Simulation summary

crystal  symmetry  system  method  ionization potential [eV]
HgZn3STe3  Amm2  (010) surface, 21.2 Å film  r²SCAN+rVV10  5.41